Compound & Symmetry & System & Functional & Result \\
\hline
Cu2Mn3O8 & C2/m & (110) surface, ending in O over O and Cu & r²SCAN+U & local moment on the copper atoms nearest the surface 0.61 Bohr magnetons; local moment on the manganese atoms nearest the surface 2.50 Bohr magnetons \\
brannerite-type MnV2O6(0 0 1) & C2/m, monoclinic & terminated by O over V & r²SCAN+U & local moment on the manganese atoms nearest the surface 4.09 Bohr magnetons \\